We ran DFT-PBEsol on TaRh2Al5 (I4/mmm) and found that its lowest optical phonon at the zone centre (negative if imaginary) is 111.8 cm⁻¹.